First-principles data

crystal; case; method; remark; result
Si (001) (2×1 phase, H-capped elsewhere); band of the antisymmetric deformation of SiH3 bonded to Si (2 modes per cell) at the reacting site after the step SiH3Cl(g) → SiH3* + Cl* (at the two atoms of one dimer (bare Si and bare Si)), computational cell 2.4 nm² in area; GGA-PBEsol; "not checked against measurements; the product may have lower forms; rough, from few k-points"; per-cell infrared absorption intensity summed over x and y in the surface plane 120 km/mol
Q³ α-cristobalite SiO₂(101) surface (4.9 SiOH nm⁻²); "band of the umbrella of CH3 bonded to C (mixed with the wag of CH2 bonded to C and N; 2 modes per cell) at the reacting site after the step O-H* + SiMe3(NEt2) → O-SiMe2(NEt2)* + CH4, computational cell 1.6 nm² in area"; rev-vdW-DF2; "not checked against measurements; the product may have lower forms"; IIR per cell (E ⊥ surface) 18 km/mol
pristine Ru(0001) slab; band of the antisymmetric Pt-C stretch of CH3 bonded to Pt (2 modes per cell) at the reacting site after the step Pt(MeCp)Me3 → C9H15Pt* + H* (Pt(MeCp)Me3 dissociates at a C-H bond of the ring's methyl), computational cell 1.0 nm² in area; r2SCAN+rVV10; "not checked against measurements; the product may have lower forms"; IIR per cell (E ⊥ surface) 6.1 km/mol
pristine Rh(111) slab; "band of the symmetric Rh-N stretch of N bonded to two C and two Rh (mixed with the motion of the slab's own bonds; one mode per cell) at the reacting site before the step NMe2* + H* → HNMe2 (earlier: HNMe2 dissociates at a bond to H), computational cell 1.0 nm² in area"; GGA-PBEsol; not checked against measurements; IIR per cell (E ⊥ surface) 1.1 km/mol
HfO₂(1̄11) (monoclinic, hydroxylated, terminal OH 2.3/nm², bridging OH 2.3/nm²); "band of the Al-O stretch of O bonded to Al and two Hf (mixed with the skeletal bend at Hf bonded to six O; one mode per cell) at the reacting site after the step O-H* + AlEt3 → O-AlEt2* + C2H6, computational cell 1.3 nm² in area"; GGA-PBEsol; "not checked against measurements; the product may have lower forms; rough, from few k-points"; per-cell infrared absorption intensity summed over x and y in the surface plane 240 km/mol
bare Cu(100); "band of the rock of CH3 bonded to N (mixed with the antisymmetric N-C stretch of CH3 bonded to N; the 4th highest in wavenumber of 4 such; one mode per cell) at the reacting site after the step SiMe3(NMe2) → SiMe3* + NMe2*, 1.0 nm² cell"; GGA-PBEsol; "not checked against measurements; the product may have lower forms"; IIR per cell (E ⊥ surface) 0.0 km/mol
(0001) face of beta-Si₃N₄ carrying 6.0 NH₂ sites and 6.0 NH sites per nm²; band of the Si-Cl stretch of Cl bonded to Si (one mode per cell) at the reacting site after the step N-H* + SiMe3Cl → N-SiMe2Cl* + CH4, computational cell 1.5 nm² in area; r2SCAN+rVV10; "not checked against measurements; the product may have lower forms; less sure, as it couples to atoms that were held"; IIR per cell (E ⊥ surface) 6.8 km/mol
Ge(100)-(2×1), with one OH and one H on each dimer, and every OH on the same side of the row; "band of the skeletal bend at Hf bonded to three N and O (mixed with the torsion of CH3 bonded to N; skeletal bend at N bonded to two C and Hf; one mode per cell) at the reacting site after the step O-H* + Hf(NMe2)4 → O-Hf(NMe2)3* + HNMe2, 1.3 nm² cell"; GGA-PBEsol; "not checked against measurements; another conformer than in r2SCAN+rVV10; the product may have lower forms"; IIR per cell (E ⊥ surface) 10 km/mol